Calculated properties

[DFT-HSE06] monoclinic HfO2 (space group P21/c, #14), C–Nb defect pair (CO–NbHf), charge -2, spin 1/2, on the O site with 4 Hf at a mean 2.20 Å, about C1 symmetry, nucleus: O with 3 Hf at 2.12 to 2.22 Å and 1 Nb at 2.22 Å, 2.22 Å from the atom with the most spin: ¹⁷O isotropic hyperfine coupling constant = -3.06 MHz, uniaxial hyperfine constant b of the oxygen-17 nucleus (A∥ = a + 2b) = -3.87 MHz, ¹⁷O quadrupole coupling constant = -0.87 MHz, electric field gradient asymmetry parameter = 0.77, atomic spin population (Voronoi partitioning) = 0.035 electrons, integrated p spin density inside the atomic PAW sphere = 0.008 electrons
[r²SCAN+rVV10] amorphous SiO2 surface model (OH coverage = 4.1 nm⁻²), band of the O-H stretch of hydrogen-bonded OH bonded to Si (the lower in wavenumber of 2 such; one mode per cell) at the reacting site before the step O-H* + SiMe3(NEt2) → O-SiMe2(NEt2)* + CH4, A_cell = 1.5 nm² (remark: such values missed their lab check in r2SCAN+rVV10; one small patch, and a learned potential made the glass; rough for a hydrogen-bonded group): ν_anh (Morse estimate) = 3197 cm^-1